melt-quenched amorphous InGaZnO4 (quench rate 270 K/ps), Zn atom (bonded to 4 O; 3.85 Å from the defect) at interstitial H (charge -1; as H on metal; nearest metals Ga at 1.6 Å, Ga at 2.0 Å, In at 2.6 Å, Zn at 3.5 Å and Zn at 3.5 Å)
functional: HSE06 on r2SCAN geometries
remark: such values missed their lab check; a learned potential made the glass; usually not the lowest form at this charge
⁶⁷Zn C_Q: 19.1 MHz